DFT results

compound  system  theory  mean bond length from Au to the ligand's sulfuryl O [Å]  ⟨r(Au–OH2)⟩ [Å]  number of solute–outer water hydrogen bonds with the solute as donor  number of H-bonds accepted by the solute from the outer waters
aqueous species Au(SO4)(H2O)⁻  linear, singlet, ligand bound by 1 sulfuryl O; ligand, in any protonation state: sulfate  B3LYP-D4/C-PCM with 12 explicit outer waters  2.053  2.057  2  9